Calculated properties

GGA-PBEsol predicts that Fe2AgGa3 in P4/mmm has an E_form of -0.08 eV/atom. GGA-PBEsol predicts that Ag2 Mg1 Pd5 in I4/mmm has an E_form of -0.25 eV/atom. GGA-PBEsol gives Sr2RhCoSi2 in P-4m2 an E_form of -0.63 eV/atom. SG4 predicts that Cu1 Sb2 Sn6 in P6̄2m has an E_form of -0.04 eV/atom. rSCAN predicts that Al6 As7 In2 Sb1 in P3m1 (remark: doubtful: it includes the strain energy of another functional's geometry) has an E_form of -0.50 eV/atom. PET-OMat-S (machine-learned potential) gives Re1 Se4 Ti1 in Cmmm an E_form of -0.42 eV/atom. r²SCAN gives Ni1 Sc1 W1 in Imma (remark: doubtful: it includes the strain energy of another functional's geometry) an E_form of -0.06 eV/atom. MACE-MPA-0 (machine-learned potential) predicts that Al1 Sn1 Ta4 in I422 has an E_form of 0.03 eV/atom.